First-principles data

Compound; Symmetry; System; Theory; Remark; Result; observed
CAl4Cl6O; R3m; -; r²SCAN+D3(BJ); doubtful; harmonic average of the effective mass of holes over crystal directions 1.515 m0; -
C7H9NO2S; P1, No. 1; -; r²SCAN+D3(BJ); doubtful; harmonic average of the effective mass of holes over crystal directions 4.089 m0; -
C10H9BrN2O; P-1; -; rVV10; -; "harmonic average of the effective mass of holes over crystal directions 3.248 m0; polycrystalline shear modulus in the Voigt-Reuss-Hill approximation 5.54 GPa; polycrystalline Young's modulus (Hill) 14.74 GPa; ν_H 0.331"; -
tetradymite-type Bi2Se2Te; -; +4.5% biaxial strain in the (11-20) plane, other dimensions held; vdW-DF-cx; -; harmonic average of the effective mass of holes over crystal directions 0.658 m0; -
Ca2 F2 Te1; P-3m1, No. 164; -1.5% biaxial strain in the (11-20) plane; HSE06; doubtful; harmonic average of the effective mass of holes over crystal directions 0.577 m0; -
S2 Se2 Sn1 Zr1; P-4, No. 81; +1.6% biaxial strain in the (110) plane; PBEsol; doubtful; harmonic average of the effective mass of holes over crystal directions 1.336 m0; -
Ga1 In1 O6 Sc2; R3, No. 146; R3 order with 67% unlike pairs; TPSS; doubtful; harmonic average of the effective mass of holes over crystal directions 2.265 m0; -
Cd6 S5 Se1; P31m, No. 157; -; vdW-DF-cx; -; harmonic average of the effective mass of holes over crystal directions 0.320 m0; -
F1 Lu1 O3 Se1; P-1, No. 2; -0.5% biaxial strain in the (001) plane; r2SCAN; -; "harmonic average of the effective mass of holes over crystal directions 1.996 m0; strain-induced change in total energy 0.688 meV atom⁻¹; average in-plane stress (tensile positive) -0.718 GPa"; -
MgCdS2; P3m1; -1% biaxial strain in the (10-10) plane; PBEsol+D3(BJ); -; harmonic average of the effective mass of holes over crystal directions 0.507 m0; -
CdSe (cadmium(II) selenide); R3m, No. 160; -; r2SCAN; -; harmonic average of the effective mass of holes over crystal directions 0.242 m0; CdSe (P63mc): hole mass 0.6 m_e
As2 Ba3 S8; P-3m1, No. 164; +1.5% biaxial strain in the (0001) plane; LDA; -; "harmonic average of the effective mass of holes over crystal directions 0.818 m0; median photon energy hν for optical transitions 5.560 eV"; -